1. V_O + F near the interface of a-SiO2 on a-InGaZnO4 (model 2), z = 6.4 Å into amorphous InGaZnO4, with z = 0 at interface 2: r2SCAN meta-GGA (remark: one site in one model; includes a wider rearrangement of the stack; a lower structure may be missing; not checked against measurements) binding energy versus interstitial F 7.0 Å into amorphous InGaZnO4, positive if bound, p-type limit with EF at the a-InGaZnO4 VBM 1.12 eV